DFT results

beta-Si3N4, point defect C_N, Wyckoff 2c, CN = 3 (Si), d_avg = 1.73 Å
functional: DFT-r2SCAN
Bader charge on C for defect charge state q = +1: -1.86 e
Bader charge on C for defect charge state q = 0: -2.34 e
Bader charge on C for defect charge state q = -1: -2.92 e

bixbyite Sc2O3, point defect C_O
functional: DFT-r2SCAN
remark: this charge state isn't settled
Bader charge on C for defect charge state q = +4: 1.09 e
Bader charge on C for defect charge state q = +3: 0.41 e
Bader charge on C for defect charge state q = +2: -0.11 e
Bader charge on C for defect charge state q = +1: -0.60 e
Bader charge on C for defect charge state q = -1: -1.60 e
Bader charge on C for defect charge state q = -2: -1.94 e